Calculated properties

H/Ru(0001) (1 ML, fcc hollow), C atom (in C7H20NSi, which has no bond to the surface; bonded to 2 H, C and N; one of 2 alike) of reacted SiMe3(NEt2) (turned into C7H20NSi (with H from the slab, with no bond to the surface)), adsorbate coverage of 0.99 per nm²; r2SCAN+rVV10 (remark: other products may be lower); bond length C-H: 1.09 Å; bond length C-C: 1.51 Å; bond length C-N: 1.51 Å; height above the adsorbate-free surface's top heavy atom: 3.4 Å
Si0.5Ge0.5(100)(2×1) surface with one hydrogen atom bonded to each end of every dimer, C atom (in C5H3F6O2; bonded to H and 2 C) of reacted hexafluoroacetylacetone (enol) (turned into C5H3F6O2 (with H from the slab, on Si)), adsorbate coverage of 0.82 per nm²; r2SCAN+rVV10 (remark: one random arrangement of the alloy; other products may be lower); bond length C-H: 1.08 Å; shortest bond length C-C: 1.34 Å; longest bond length C-C: 1.49 Å; height above the adsorbate-free surface's top heavy atom: 3.0 Å
pristine C54 TiSi2(001), C atom (in C8H21N2Si; bonded to 3 H and C; one of 6 alike) of reacted SiH2(NHtBu)2 (split into C8H21N2Si (on Si and Ti) and H (on Si)), adsorbate coverage of 0.64 per nm²; r2SCAN+rVV10 (remark: the thin slab distorts; the surface is metastable, as it has a lower form; other products may be lower); bond length C-H: 1.09 Å; bond length C-C: 1.52 Å; height above the adsorbate-free surface's top heavy atom: 3.4 Å
gaseous 1-isopropylcyclopentadiene (iPrCpH), C atom (bonded to H and 2 C; C-C 1.35 to 1.46 Å; the higher in binding energy of 2 such), free molecule; r2SCAN+rVV10; bond length C-H: 1.08 Å
gaseous (1,5-cyclooctadiene)(ethylcyclopentadienyl)iridium (Ir(EtCp)(cod)), C atom (bonded to H, 2 C and Ir; C-C 1.44 to 1.53 Å, C-Ir 2.11 Å; one of 4 alike), free molecule; r2SCAN+rVV10; bond length C-H: 1.09 Å
Si(100)-(2×1), with one H on each dimer atom, C atom (in C11H21O2; bonded to H, O and 2 C) of reacted 2,2,6,6-tetramethyl-3,5-heptanedione (enol) (turned into C11H21O2 (with H from the slab, on Si)), coverage 0.42 per nm²; r2SCAN+rVV10 (remark: other products may be lower); bond length C-H: 1.10 Å; bond length C-O: 1.45 Å; shortest bond length C-C: 1.50 Å; longest bond length C-C: 1.55 Å; height above the adsorbate-free surface's top heavy atom: 2.6 Å
gaseous trichloro(propyl)silane (Si(nPr)Cl3), C atom (bonded to 2 H, C and Si), isolated molecule; r2SCAN+rVV10; bond length C-H: 1.10 Å; bond length C-C: 1.53 Å; bond length C-Si: 1.85 Å
hydroxylated wurtzite ZnO(0001), with 5.6 bridging OH per nm², C atom (in C2H6GaO; bonded to 2 H, C and Ga) of the adsorbed product of the step O-GaEt2* + H2O → O-GaEt(OH)* + C2H6 (earlier: GaEt3 binds at O-H and loses Et as C2H6), coverage 0.92 per nm²; r2SCAN+rVV10 (remark: the slab has an unscreened polarization field; the product may have lower forms); bond length C-H: 1.09 Å; bond length C-C: 1.53 Å; bond length C-Ga: 1.96 Å; height above the adsorbate-free surface's top heavy atom: 3.2 Å
low quartz (SiO2), complex of C substituting for O and interstitial H, C1 geometry, q = -1; RPBE at r2SCAN's lattice; bond length C-H (at the defect): 1.089 Å
bare amorphous InGaZnO4 substrate, C atom (in C9H17N2Zr; bonded to H, 2 C and Zr; one of 5 alike) of reacted ZrCp(NMe2)3 (split into C9H17N2Zr (on O and Zn) and C2H6N (on Ga)), adsorbate coverage of 0.86 per nm²; r2SCAN+rVV10 (remark: one small patch, and a learned potential made the glass; other products may be lower); bond length C-H: 1.08 Å; shortest bond length C-C: 1.41 Å; longest bond length C-C: 1.42 Å; bond length C-Zr: 2.53 Å; height above the adsorbate-free surface's top heavy atom: 3.2 Å
adsorbate-free (111) surface of CoSi2 with Si/Co/Si as its top three atomic layers, C atom (bonded to 3 H and S) of intact adsorbed MeSH, adsorbate coverage of 0.91 per nm²; r2SCAN+rVV10; bond length C-H: 1.09 Å; bond length C-S: 1.82 Å; height above the adsorbate-free surface's top heavy atom: 2.8 Å
gaseous N,N'-diisopropylformamidine (HiPr-fmd), C atom (bonded to 3 H and C; the higher in binding energy of 2 such; one of 2 alike), free molecule; r2SCAN+rVV10; bond length C-H: 1.09 Å; bond length C-C: 1.53 Å
amorphous Al2O3 surface with OH at an areal density of 7.2 nm⁻², C atom (bonded to 2 H, O and C) of intact adsorbed EtOH, adsorbate coverage of 0.90 per nm²; r2SCAN+rVV10 (remark: one small patch, and a learned potential made the glass; the surface is metastable, as it has a lower form); bond length C-H: 1.09 Å; bond length C-O: 1.45 Å; bond length C-C: 1.51 Å; height above the adsorbate-free surface's top heavy atom: 1.0 Å
bare β-Si3N4(0001), C atom (bonded to H and 2 C, and to N of the surface) of intact adsorbed RuCp2, coverage 0.67 per nm²; r2SCAN+rVV10 (remark: the surface is metastable, as it has a lower form; partly dissociated, with a bond stretched by over 18%); bond length C-H: 1.10 Å; shortest bond length C-C: 1.50 Å; longest bond length C-C: 1.55 Å; bond length C-N (to the surface): 1.45 Å; height above the adsorbate-free surface's top heavy atom: 0.8 Å
W(110) (clean surface), C atom (bonded to 3 H and Si; one of 5 alike) of intact adsorbed SiMe3(NHSiMe3), adsorbate coverage of 0.88 per nm²; r2SCAN+rVV10 (remark: at best metastable, as a reacted form is lower); bond length C-H: 1.09 Å; bond length C-Si: 1.88 Å; height above the adsorbate-free surface's top heavy atom: 5.4 Å
bare Mo(110), C atom (bonded to H and 2 C, and to 3 Mo of the surface) of intact adsorbed HfCp2Me2, coverage 0.89 per nm²; r2SCAN+rVV10 (remark: partly dissociated, with a bond stretched by over 18%; at best metastable, as a reacted form is lower); bond length C-H: 1.15 Å; shortest bond length C-C: 1.48 Å; longest bond length C-C: 1.49 Å; shortest bond length C-Mo (to the surface): 2.40 Å; longest bond length C-Mo (to the surface): 2.47 Å; height above the adsorbate-free surface's top heavy atom: 1.9 Å